Computed values

[WC] ZrTaNbMo3C6 (space group Pm, No. 6) (remark: doubtful: it includes the strain energy of another functional's geometry): formation enthalpy = -0.3 eV atom⁻¹
[DFT-PBEsol] hexagonal TaSi2(0001) slab, 13.1 Å thick film: vacuum work function = 4.3 eV [lab value: TaSi2 (P6222): work function 4.71 eV (298 K)]
[DFT-PBEsol] CoCu2 (space group Fm-3m), (110) surface, 5.9 Å film (remark: doubtful: it includes the strain energy of another functional's geometry): surface energy γ = 1.8 J m⁻²
[DFT-PBEsol] cubic BaTiO3 (space group Pm-3m): crystal density = 6.189 g/cm^3, mean NN distance = 2.149 angstrom, cell parameter a = 3.970 angstrom, average distance d_avg from Ba to the 12 nearest atoms = 2.807 angstrom [lab value: density 6.02 g/cm³ (cubic), a = 4.012 Å (cubic perovskite, above 200 C)]
[rev-vdW-DF2] ordered HfSnS1.5Se2.5 (space group Cm, No. 8), isolated sheet, 2L: calculated smallest valence-to-conduction band gap at the same k-point = 1.266 eV
[PBE+D3(BJ)] Ga7FeSe8 (space group Cm, No. 8), far configuration: shortest Fe–Fe distance = 4.863 angstrom
[PBE+D3] Zn2PI (space group R3m, No. 160), isolated sheet, 3L: calculated bandgap = 0.9 eV
[HSE06@PBE] ilmenite-type LiTaO3 (space group R-3): calculated bandgap = 6.3 eV [lab value: LiTaO3 (R3c): band gap 4.7 eV]